Computed values

BaAg12 (space group C2/m) by r2SCAN+SOC (remark: doubtful) -> N(E) within ~0.4 eV of E$_F$ 0.265 states/eV per atom
HfNiGe$_2$ (space group No. 11) by PBEsol+DMFT -> calculated bandgap energy 0.0 eV
Cd$_9$Hg$_6$Te$_2$Se$_{13}$ (space group No. 8), two dopants in close proximity by HSEsol -> calculated largest gap near E$_F$ 0.618 eV, calculated E$_{gap}$ (HOMO-LUMO) 0.618 eV
TiPt$_4$Se$_{10}$ (space group No. 164), Ga dopant on a Pt site (site 1 of 2), 1-in-12 replacement by r2SCAN+D3(BJ) -> N(E) within ~0.4 eV of E$_F$ 0.242 states/eV per atom
MoRu$_2$Co (space group No. 187), (11-20)-oriented surface, t$_{film}$ = 4.0 Å by DFT-HSE06 -> N(E) within ~0.2 eV of E$_F$ 0.317 states/eV per atom, degree of spin polarisation around E$_F$ -5.42 %, highest spin moment of any atom 2.270 μB
ordered ScSe$_{0.5}$S$_{0.5}$ (space group No. 160), (11-20)-oriented surface, t$_{film}$ = 10.9 Å by WC -> vacuum work function 3.3 eV
ZrBrCl (space group No. 160) by r2SCAN+D3(BJ) -> lattice constant a 3.465 Å, cell length c 20.00 Å, density 4.949 g/cm³, mean nearest-neighbour distance 2.652 Å, mean spacing of neighbouring layers 6.665 Å
AgCu$_2$ (space group No. 227) by DFT (LDA) -> N(E) within ~0.4 eV of E$_F$ 0.315 states/eV per atom
LaPd$_4$Se$_2$ (space group No. 136), K dopant on a La site, 1-in-4 replacement by HISS -> N(E) within ~0.4 eV of E$_F$ 0.377 states/eV per atom
ZnInGeAs3 (space group Cm), Ga substituting for Zn, 1 in 6 by DFT-HSE06 (remark: doubtful: it includes the strain energy of another functional's geometry) -> substitution energy 0.2 eV
NbMo$_4$SSe$_9$ (space group No. 8), ultrathin sheet, 2 monolayers by HSE12s -> N(E) within ~0.2 eV of E$_F$ 0.289 states/eV per atom
Ti5Cu (space group Cmmm) by DFT-PBEsol -> lowest ω$_{opt}$(Γ) (< 0 if imaginary) 119.5 cm^-1
cotunnite HfO$_2$ (space group No. 62), Gd dopant on a Hf site, 1-in-8 replacement by DFT-PBEsol -> lattice constant a 5.580 Å, unit-cell parameter b 3.329 Å, cell length c 6.512 Å, average distance from the dopant site to its 9 nearest neighbors 2.372 Å, relative change in volume per atom 2.977 %
LiCdBO3 (space group P-1) by HISS+SOC -> calculated bandgap energy 5.2 eV
MgHf$_4$Zr$_5$ (space group No. 123), (101)-oriented surface, t$_{film}$ = 9.3 Å by DFT-r2SCAN -> N(E) within ~0.2 eV of E$_F$ 1.285 states/eV per atom
Ti$_5$In$_4$, (110) surface slab, approximately 7 Å thick by SCAN+rVV10 -> vacuum work function 4.4 eV